Computed values

Compound & System & Method & Remark & Energy of mixing from Ga2SeS and Al2SeS as such sheets [meV/atom] \\
\hline
Al$_{5}$GaSe$_{3}$S$_{3}$ & freestanding sheet & LDA & doubtful: it includes the strain energy of another functional's geometry & 3.715 \\
Al$_{2}$Ga$_{4}$Se$_{3}$S$_{3}$ & freestanding sheet & GGA-PBE & - & 1.449 \\